First-principles data

Compound & Space group & System & Functional & Remark & Result \\
\hline
BSiPN4 & No. 146 & +3% (10-10) biaxial strain & DFT (PBEsol) & - & strain energy 29.07 meV atom⁻¹; half-trace of the in-plane stress tensor (compression negative) 12.72 GPa \\
ZrWSSe3 & P3m1 & - & r2SCAN+rVV10 & - & calculated density 6.769 g cm⁻³; average distance from each atom to its closest neighbor 2.573 Å; a 3.461 Å; c 12.86 Å; avg. NN distance at the Zr site (6 neighbors) 2.602 Å \\
Zn2SnSe4 & No. 82 & - & SevenNet-l3i5+D3(BJ) (machine-learned potential) & without LO-TO splitting & highest Γ-point phonon frequency 234 cm^-1 \\
La2Zn2AsP & C2/m & - & r2SCAN+SOC & doubtful: it includes the strain energy of another functional's geometry & mixing enthalpy with respect to P63/mmc LaZnAs and P63/mmc LaZnP 3.292 meV atom⁻¹ \\
MgBeSn2P4 & I-4 & - & DFT (PBEsol) & - & lowest optical-branch frequency at the BZ center (negative for an imaginary mode) 86.44 cm^-1 \\
Rb2CaMgAs2 & P-4m2 & - & r2SCAN meta-GGA & - & lowest optical-branch frequency at the BZ center (negative for an imaginary mode) 62.40 cm^-1; average high-frequency dielectric constant 5.656; static refractive index n(0) averaged over directions 2.378 \\
B4 magnesium selenide & - & +2% (0001) biaxial strain & DFT (PBEsol) & - & cell volume per atom 27 Å3/atom \\
B2Al3As5 & I-4m2 & - & OFR2 & - & cell volume per atom 19 Å3/atom \\